| formula | symmetry | case | functional | remark | result |
|---|---|---|---|---|---|
| GaInS₃ | No. 161 | - | DFT (PBEsol) | - | enthalpy of formation -0.57 eV per atom |
| BSb | - | sheet | DFT (PBE) | without LO-TO splitting | ω_max(Γ) 703 1/cm |
| ScBi2GaO6 | R3 | - | LAK | doubtful | orientationally averaged effective hole mass (harmonic average) 2.142 m0 |
| CdMoO₆Si | No. 149 | +2.4% [11̄00] uniaxial strain | DFT (PBEsol) | without LO-TO splitting | ω_max(Γ) 776 1/cm |